Calculated properties

r2SCAN+rVV10 run on Fm3̄m BaO (100) on a Fdd2 Au₂O₃ (010) substrate finished: work of separation W_sep = 1.74 J/m^2, shortest distance across the interface = 2.04 Å, interface dipole potential step ΔV = -3.16 eV
r2SCAN+rVV10 run on P6₄22 TaSi₂ (101̄0) on a Fd3̄m Mg₂GeO₄ (110) substrate (remark: this method failed a lab check: work of separation) finished: work of separation W_sep = 2.42 J/m^2
r2SCAN+rVV10 run on P3̄m1 Ba₃MgNb₂O₉ (0001) on a Pmc2₁ ScAlN₂ (100) [wurtzite (11-20)] substrate finished: work of separation W_sep = 1.41 J/m^2, shortest distance across the interface = 1.85 Å, interface dipole potential step ΔV = -2.95 eV
r2SCAN+rVV10 run on Fd3̄m TiW (100) [bcc (100)] on a Fm3̄m GeTe (100) substrate (remark: this method failed a lab check: work of separation) finished: work of separation W_sep = 3.30 J/m^2
r2SCAN+rVV10 run on P6/mmm YGa2(10-11) on Cmcm ScGe(010) finished: work of separation W_sep = 1.69 J/m^2, shortest distance across the interface = 2.69 Å, V_CPD = 1.28 eV
r2SCAN+rVV10 run on R3m MoS2(0001) on F-43m GaSb(111)A finished: work of separation W_sep = 0.36 J/m^2, shortest distance across the interface = 3.18 Å, interface dipole potential step ΔV = 0.79 eV
r2SCAN+rVV10 run on Mo (110)–ZrO₂ (100) (polar orthorhombic hafnia type) interface (remark: this method failed a lab check: a work of adhesion's change between two substrates) finished: work of separation W_sep = 2.21 J/m^2, work of adhesion Wad (at most 2γ_metal) = 2.21 J/m^2, Young contact angle θY = 110 degrees
r2SCAN+rVV10 run on P6₃/mmc Ti (101̄0) on a C2/m Ga₂O₃ (100) substrate (remark: this method failed a lab check: work of separation) finished: work of separation W_sep = 2.19 J/m^2
r2SCAN+rVV10 run on Pt (001)–Sn-terminated orthorhombic perovskite-structured CaSnO₃ (010) interface (remark: this method failed a lab check: a work of adhesion's change between two substrates) finished: work of separation W_sep = 2.17 J/m^2, work of adhesion Wad (at most 2γ_metal) = 2.17 J/m^2, Young contact angle θY = 97 degrees
r2SCAN+rVV10 run on Pmc21 InGaN2(010) [wurtzite (10-10)] on Pmc21 AlGaN2(100) [wurtzite (11-20)] finished: work of separation W_sep = 2.03 J/m^2, shortest distance across the interface = 1.56 Å, interface dipole potential step ΔV = 0.27 eV
r2SCAN+rVV10 run on Fm3̄m NdTe (100) on a Fd3̄m Ag₂MoO₄ (110) substrate (remark: this method failed a lab check: work of separation) finished: work of separation W_sep = 1.97 J/m^2
r2SCAN+rVV10 run on C2/m Ta2Te3(20-1) on P63/mmc TiSe(10-10) finished: work of separation W_sep = 0.35 J/m^2, shortest distance across the interface = 3.14 Å, V_CPD = 0.78 eV
r2SCAN+rVV10 run on Li (110)–fluorite-structured CaF₂ (110) interface (remark: this method failed a lab check: a work of adhesion's change between two substrates) finished: work of separation W_sep = 0.87 J/m^2, work of adhesion Wad (at most 2γ_metal) = 0.87 J/m^2, Young contact angle θY = 54 degrees
r2SCAN+rVV10 run on P6₃/mmc Be (0001) on a Fddd TiSi₂ (001) substrate finished: work of separation W_sep = 2.80 J/m^2, shortest distance across the interface = 2.20 Å, V_CPD = 1.68 eV
r2SCAN+rVV10 run on I4/mmm Pt₂Si (101) on a P4₂/mnm Ti₂N (110) substrate finished: work of separation W_sep = 4.48 J/m^2, shortest distance across the interface = 2.49 Å, V_CPD = 1.61 eV
r2SCAN+rVV10 run on Fm3̄m Pd (111) on a R3̄m GaGeTe (0001) substrate (remark: this method failed a lab check: work of separation) finished: work of separation W_sep = 1.42 J/m^2
r2SCAN+rVV10 run on I4/mmm TiAl₃ (112) on an I4/mmm Ba₄As₂O (001) substrate (remark: this method failed a lab check: work of separation) finished: work of separation W_sep = 1.05 J/m^2
r2SCAN+rVV10 run on Nb (110)–K2NiF4-structured Sr₂TiO₄ (001) interface (remark: this method failed a lab check: a work of adhesion's change between two substrates) finished: work of separation W_sep = 1.37 J/m^2, work of adhesion Wad (at most 2γ_metal) = 1.37 J/m^2, Young contact angle θY = 117 degrees
r2SCAN+rVV10 run on P6₃/mmc Zr (0001) on a Fd3̄m LiGa (111) substrate finished: work of separation W_sep = 1.95 J/m^2, shortest distance across the interface = 2.75 Å, V_CPD = 1.22 eV
r2SCAN+rVV10 run on Fm3̄m PrH₂ (110) on a Pnnm RuAs₂ (010) substrate (remark: this method failed a lab check: work of separation) finished: work of separation W_sep = 2.09 J/m^2
r2SCAN+rVV10 run on P4/nmm ZrS(001) on Fm-3m Pd(100) finished: work of separation W_sep = 2.25 J/m^2, shortest distance across the interface = 2.25 Å, V_CPD = -1.74 eV
r2SCAN+rVV10 run on Fm3̄m Pd (111) on a Fd3̄m Y₂Ti₂O₇ (110) substrate (remark: this method failed a lab check: work of separation) finished: work of separation W_sep = 0.96 J/m^2
r2SCAN+rVV10 run on Pnma NdRhO₃ (001) on a P4/nmm LaSF (001) substrate finished: work of separation W_sep = 1.21 J/m^2, shortest distance across the interface = 2.22 Å, interface dipole potential step ΔV = -0.99 eV
r2SCAN+rVV10 run on Pm3̄m YbPd (110) on a Fd3̄m LiZn (110) substrate finished: work of separation W_sep = 1.93 J/m^2, shortest distance across the interface = 2.61 Å, V_CPD = -0.54 eV